First-principles data

At the DFT-LDA level, As_i^{0} in ordered AlAs0.5Sb0.5 (space group P3m1) (cell size N_atoms = 48) (remark: doubtful) shows a total spin magnetic moment of the cell of 0.062 μ_B and a largest on-site spin moment of 0.021 μ_B.